First-principles data

Q: What does HSE06 ΔSCF on r²SCAN geometries give for a Zn atom (neighbours O at 1.97, 1.98, 2.16 and 2.33 Å; H at 1.68 Å; nearest metal Zn at 2.85 Å; 1.68 Å from the defect) at interstitial H (charge -1; as H on metal; nearest metals Zn at 1.7 Å, Zn at 1.9 Å, Zn at 2.1 Å, Ga at 2.7 Å and Zn at 2.7 Å) in amorphous InGaZnO4 of low density (5.53 g/cm³) (remark: not checked against measurements; a learned potential made the glass; usually not the lowest form at this charge; without the cell's charged background, about 0.2 eV higher per unit of positive charge)?
A: The core-level Zn 2p binding-energy shift (relative to its element's mean in the defect-free film) is -0.31 eV.